Q: What does r2SCAN (unrelaxed) give for gallium substituted for silicon at site 3 (next to 2 Ge and 2 Si) in atomic plane 2 of wide sample 6 of an amorphous Ti0.50(Si,Ge)0.50 contact on Si0.5Ge0.5?
A: The segregation energy E_seg from the bulk is -0.2 eV and the n-SBH change is 0.209 eV.

Task: estimate the PET-MAD (a learned potential) result for a Σ9(221) grain boundary in Mo, second form, with its roomy atom taken out.
Answer: segregation energy per defect -2.79 eV, E_GB 2.02 J/m^2 and volume expansion per unit boundary area 0.198 Å

Q: What does PET-MAD (a learned potential) give for arsenic migration via Si³⁺–Si³⁺–O in Si(001)/SiO2 interface model B (entry 2, d(Si–Si) = 2.26 Å, ∠Si–O–Si = 125°)?
A: The reaction energy ΔE for the diffusion step is -0.0341 eV and the migration barrier is 0.16 eV.

Task: estimate the PET-MAD (a learned potential) result for oxygen on Ti(0001).
Answer: adsorption energy of atomic oxygen at 1/4 monolayer coverage -7.18 eV, adsorption energy E_ads of the O added between 1/4 and 1/2 ML -7.10 eV, E_ads(O) from 1/2 to 1 ML -6.34 eV and ω_⊥ of adsorbed O at θ = 1/4 ML 492 1/cm